First-principles data

formula, symmetry, method, enthalpy of formation [eV atom⁻¹], experimental value
gadolinium bismuth telluride GdBiTe3, "R3m, no. 160", DFT-r2SCAN, -0.93, -
Ba1 Li2 S4 Si1, "I-42m, no. 121", r²SCAN+rVV10, -1.60, -
calcium iridium silicide CaIrSi3, "I4mm, no. 107", DFT-r2SCAN, -0.66, -
Ag4SnSe4, Cmcm, r²SCAN+rVV10, -0.18, -
Na-In-Ga compound NaIn2Ga, "Pnma, no. 62", r²SCAN+rVV10, -0.17, -
zinc-blende MgSe, F-43m, r²SCANh, -1.51, MgSe (phase not stated): formation enthalpy -65.2 kcal/mol (298 K)
Nb3Cr3N, Fd-3m, DFT-PBEsol, -0.46, -
LaTc2Si2, Imma, DFT-r2SCAN, -0.64, -